Simulation summary

reaction Ru(CH2CHCHCH2)* + O* → Ru(CH2CHCCH2)* + OH* on the Ru(10-15) surface by harmonic transition-state theory on rev-vdW-DF2 (remark: this method missed its lab check on barriers) → log10 of the forward rate constant in s⁻¹ (200 °C, per site at unit coverages) -7.4, log10 of the forward rate constant in s⁻¹ (300 °C, per site at unit coverages) -3.8, log10 of the forward rate constant in s⁻¹ (400 °C, per site at unit coverages) -1.3, log10 of the backward rate constant in s⁻¹ (300 °C, per site at unit coverages) 0.5
the gas-phase dissociative electron attachment e⁻ + SiMe2(NHtBu) → SiMe2⁻ + NHtBu by r²SCAN-D4//ωB97X-D3(BJ) (remark: not checked against measurements) → thermochemical threshold energy at 0 K 2.62 eV